DFT results

We ran r2SCAN on an In atom (bonded to 5 O; 3.81 Å from the defect) at an O vacancy holding two H (charge 0; as two H on metals; the missing O was bonded to 2 In and 1 Zn; nearest metals In at 2.1 Å, In at 2.5 Å, Zn at 2.5 Å, Zn at 2.6 Å and Zn at 3.7 Å) in amorphous InGaZnO4 of low density (4.75 g/cm³) (remark: not checked against measurements; a learned potential made the glass; with the core hole its sign may differ) and found that its initial-state In 1s binding-energy shift (relative to its element's mean in the defect-free film) is -0.04 eV and its initial-state In 1s binding-energy shift (relative to the same atom without the defect) is 0.05 eV.